First-principles data

According to r2SCAN, interstitial Na in Na2SiO3 in Cmc21 has an Eb of one added Na atom of -2.49 eV, an insertion voltage V_ins (one Na atom added) of -2.49 V, a V(host + one Na atom) − V(host) of 16.5 Å3, a change in total magnetic moment of the cell on adding one Na atom of 0.00 μB and an initial Na insertion voltage of -2.49 V.